DFT results

monoclinic GeSiN$_2$O in Cm, -1.5% equibiaxial strain in (001)
functional: DFT (PBE)
cell parameter a: 10.12 Å
b lattice parameter: 2.961 Å
cell length c: 4.846 Å
volumetric mass density: 3.717 g/cm^3
average nearest-neighbor distance ⟨d$_{NN}$⟩: 1.708 Å
shortest center-to-vertex distance in the N coordination polyhedron: 1.745 Å

orthorhombic Mn$_4$TiCa$_5$O$_{15}$ in Pmm2
functional: PBE+U
cell parameter a: 3.778 Å
b lattice parameter: 18.92 Å
cell length c: 3.952 Å